compound & symmetry & system & functional & remark & result \\
\hline
CuHg2BSe4 & I-4 & interstitial Li & a hydrogen-like model (on r2SCAN's band mass) & a hydrogen-like estimate & donor CTL below the CB minimum 0.00 eV; deepest defect level measured from the nearest band edge 0.00 eV \\
Nb$_{5}$Se$_{2}$ & I4/mmm & - & vdW-DF3-opt2 & - & E$_{form}$ -0.5 eV per atom \\